DFT results

Calculations on the etch step (*O)SiF(CH3)2 + HF(g) + NH3(g) → *OH + NH3(g) + SiF2(CH3)2(g) (HF breaking the last Si-O back bond, with NH3 as the proton's relay) on hydroxylated α-cristobalite SiO₂(101) (4.9 OH/nm², single silanols) (1.63 nm² supercell) with HSE06-D3(BJ)//r²SCAN+rVV10 with a ωB97M-V cluster correction (remark: r2SCAN+rVV10 missed its lab check on barriers; a barrierless path may exist; a higher saddle may lie on the way; a proton is already shared or passed in the adsorbed state) yield an activation barrier (from the adsorbed state) of 1.01 eV and an overall barrier (largest rise from any state to a later one, desorption included) of 1.76 eV. Calculations on the V_N-Hᵢ complex in cubic BN in #216 (charge +1, spin 1/2, about C3v symmetry, nucleus: H with 1 B at 1.22 Å, part of the defect and with the most spin) with PBEsol on HSE06 geometries yield an isotropic ¹H hyperfine coupling a of 160 MHz, an axial ¹H hyperfine coupling b (A∥ = a + 2b) of 25.3 MHz and a net spin on the atom (in its Voronoi cell) of 0.164 electrons. With r²SCAN molecular dynamics, we obtain for one impact of a neutral 25 eV Ar atom on pristine amorphous Al₂O₃ surface (along the surface normal, targeted 0.1 Å off the highest Al atom, path 0.10 Å from Al (0.5 Å below the top) and 1.69 Å from O (at the top), 0 K slab) (remark: one trajectory, not a mean; a learned potential made the glass) a kinetic energy of the atoms that stay (at the run's end, after 195 fs) of 9.90 eV, a gain in potential energy (at the run's end, after 195 fs) of 9.19 eV and an energy carried off by the damping that stands for the surrounding solid (at the run's end, after 195 fs) of 4.99 eV. With r²SCAN+rVV10, we obtain for Ag_1 on Rh(111) (remark: this method missed its lab check on barriers; the slab's magnetism may be an artefact) a hopping diffusion barrier in the easiest direction of 0.086 eV. With r²SCAN+rVV10, we obtain for Ti-doped antipolar orthorhombic Pbca Hf₀.₅Zr₀.₅O₂ with 12.5% of the cation sites occupied by Ti (on a (111) polar-phase template at 0% epitaxial strain, in its own energetically favored orientation, one Hf₁₄Zr₁₄Ti₄O₆₄ quasirandom configuration) an effective coordination number of Ti of 6.5, a mean bond length of Ti of 2.044 Å, an effective coordination number of Hf of 6.9, a mean bond length of Hf of 2.133 Å, an effective coordination number of Zr of 6.8 and a mean bond length of Zr of 2.145 Å. Calculations on the band of the up-and-down vibration of H bonded to three Mo (mixed with the in-plane vibration of H bonded to three Mo; one mode per cell) at the reacting site after the step C5H5* → C5H4* + H* (earlier: Cp is adsorbed alone) on Mo(110) (clean) (1.1 nm² supercell) with rev-vdW-DF2 (remark: such values missed their lab check in r2SCAN+rVV10; the product may have lower forms) yield a harmonic wavenumber of 1186 cm-1. With r²SCAN+rVV10//rev-vdW-DF2, we obtain for the reaction Ni(CH3CH(CH3)NCHCHNC(CH3)CH3)(iPr-dad)* → Ni(iPr-dad)* + CH3CH(CH3)NCHCHNC(CH3)CH3* on Ni/Si-terminated NiSi(010) (axes b < a < c) (iPr-dad: 1,4-diisopropyl-1,4-diazabutadiene) (remark: the same calculation in rev-vdW-DF2 missed its lab check) an activation barrier from the adsorbed reactant of 0.37 eV. With HSE06 ΔSCF on r²SCAN geometries, we obtain for an O atom (neighbours Ga at 1.87 Å (which has 4 O), Ga at 1.94 Å (4 O), Ga at 2.07 Å (5 O), In at 2.43 Å (6 O); 3.42 Å from the defect) at an O vacancy holding one H (charge +1; as H on metal; the missing O was bonded to 1 In, 1 Ga and 2 Zn; nearest metals Zn at 1.9 Å, Zn at 1.9 Å, In at 2.2 Å, Ga at 2.5 Å and Ga at 3.6 Å) in amorphous In-Ga-Zn oxide (In:Ga:Zn = 1:4:1) (remark: not checked against measurements; a learned potential made the glass; without the cell's charged background, about 0.2 eV higher per unit of positive charge) a core-level O 1s binding-energy shift (relative to its element's mean in the defect-free film) of 0.90 eV. With DFT-PBEsol, we obtain for polar o-Hf₀.₅Zr₀.₅O₂ with 12.5% of the cations replaced by Ho and 3.12% of the O sites left vacant as compensation (zero stress, single Hf₁₄Zr₁₄Ho₄O₆₂ SQS, homogeneous polarization switching via Pbcm, O ions crossing the cation planes) (remark: not checked against measurements) a switching barrier of 164.0 meV per formula unit, an energy of the reversed state relative to the start, with the dopants left in place of 20.6 meV per formula unit and a spontaneous polarization (half the charge switched along c) of 70.2 μC/cm². Calculations on the Al_Sc-F_O complex in cubic O₃Sc₂ (charge +1, on the Sc site with 6 O at 2.12 Å, atom: Sc with 5 O at 2.03 to 2.16 Å and 1 F at 2.27 Å, 2.3 Å from the defect) with DFT-r2SCAN yield a Bader charge of Sc (ground state) of 2.08 e and a change in the Bader charge of Sc (from the perfect crystal) of 0.01 e. Calculations on the reaction SiBr2* → SiBr* + Br* on Si-terminated Mo5Si3(110) with harmonic transition-state theory on optB88-vdW//rev-vdW-DF2 (remark: the same calculation in rev-vdW-DF2 missed its lab check on barriers) yield a log10 of the forward rate constant in s⁻¹ (200 °C) of 6.3, a log10 of the forward rate constant in s⁻¹ (300 °C) of 7.5, a log10 of the forward rate constant in s⁻¹ (400 °C) of 8.2, a log10 of the backward rate constant in s⁻¹ (300 °C, per site at unit coverages) of 3.7 and a log10 of the reaction probability per collision from the gas (300 °C) of 0.0. Calculations on a surface Al atom (bonded to 6 Al, and to Pt of the adsorbate; 0.7 Å above the adsorbate-free surface's top heavy atom) beside the adsorbed product of the step Pt(MeCp)Me3 → Pt(MeCp)Me2* + Me* on Al(111) (clean surface) (at a coverage of 0.91/nm²) with r²SCAN ΔSCF on r²SCAN+rVV10 geometries (remark: its lab check passed, but had no case like this; the product may have lower forms) yield a core-level Al 2p3/2 binding energy (from the Fermi level, calibrated to one measured line) of 72.67 eV, a core-level Al 2p3/2 binding-energy shift (relative to the substrate's own line) of 0.02 eV, an initial-state part of the Al 2p3/2 shift (relative to the substrate's own line) of 0.02 eV and a final-state (screening) part of the Al 2p3/2 shift (relative to the substrate's own line) of 0.00 eV. With RPBE//rev-vdW-DF2, we obtain for the reaction HI* + O* → OH* + I* on Al/Cu-terminated θ-CuAl2(101) an activation barrier from the separately adsorbed reactants of 0.19 eV. With PBEsol ΔSCF on r²SCAN+rVV10 geometries, we obtain for a Si atom (in Cl5H5HfN3Si2; bonded to 3 Cl and Si) of the adsorbed product of the step Hf-N-H* + Si2Cl6 → Hf-N-Si(SiCl3)Cl2* + HCl (earlier: HfCl4 binds at N-H and loses Cl as HCl, then NH3 replaces the grafted group's Cl with NH2, releasing HCl (three times); SiCl3 = trichlorosilyl) on (0001)-oriented β-Si₃N₄ with surface concentrations of 6.0 × 10¹⁴ NH₂/cm² and 6.0 × 10¹⁴ NH/cm² (at a coverage of 0.67/nm²) (remark: its lab check passed, but had no case like this; the product may have lower forms) a core-level Si 2p3/2 binding energy (from the vacuum level of the adsorbate-free surface, calibrated to one measured line) of 105.81 eV and a core-level Si 2p3/2 binding-energy shift (relative to the substrate's own line) of 1.26 eV. With harmonic transition-state theory on rev-vdW-DF2, we obtain for the reaction Ir(C2H4)2(Cp)* + H* → Ir(C2H4)2* + CpH* on Ir(211) (remark: this method missed its lab check on barriers; an adsorbate's ring lies on the surface, and has nearly left its metal; a lower path, on which other bonds change too, may exist; the path's real top is probably higher; only an estimate, as no saddle converged) a log10 of the forward rate constant in s⁻¹ (200 °C, per site at unit coverages) of -8.0, a log10 of the forward rate constant in s⁻¹ (300 °C, per site at unit coverages) of -4.3 and a log10 of the forward rate constant in s⁻¹ (400 °C, per site at unit coverages) of -1.7. Calculations on cubic O₃SrTi(111) surface in #221 (cubic perovskite structure, 15.8 Å slab, relaxed in the 1×1 cell, a cut that shares one atomic plane's atoms between the two sides, with O outermost on one side and Sr and O on the other, on the side cut with O outermost, for the O atom 1.67 Å below the outermost atom) with DFT-r2SCAN (remark: in r2SCAN the structure is unstable, or nearly so, even before it's strained; may depend on the slab's thickness) yield an outward displacement from the bulk site of 0.35 Å, a lateral displacement from the bulk site of 0.27 Å, a Bader charge of -1.28 e and a shortest O-Ti distance of 1.867 Å.